DFT results

According to HSE, the (100) surface of Ba2PtHfO6 (space group Fm-3m) (ending in PtHfO4 over Ba2O2, from the bulk band edges) has an IP of 6.43 eV. At the HSE level, the (100) surface of BiMnGaO5 (space group Pbam) (ending in BiO2 over GaO2, from the bulk band edges) shows an IP of 6.23 eV. At the r²SCAN level, the (10-10) facet of Ce2N2Se (space group #164) (terminated by a half layer of Se, with CeN beneath, from the bulk band edges) shows an IP of 5.35 eV. According to r²SCAN, the (110) facet of Li2Ti6O13 (space group #12) (O-terminated, with O and TiO beneath, from the bulk band edges) has an IP of 7.32 eV. At the HSE level, the (102) surface of stannite Cu2CdSnS4 (space group I-42m) (ending in 2 S over Cu2CdSn, from the bulk band edges) shows an IP of 5.77 eV. At the HSE level, the (110) facet of CdZn3Se4 (space group #215) (CdZnSe2-terminated, with Se beneath, from the bulk band edges) shows an IP of 6.23 eV. At the HSE level, the (311) facet of Ba2CuF6 (space group #64) (F-terminated, with 2 F beneath, from the bulk band edges) shows an IP of 7.78 eV. At the HSE level, the (111) surface of SrW2O6 (space group C2/m) (ending in 2 O over W, from the bulk band edges) shows an IP of 4.92 eV.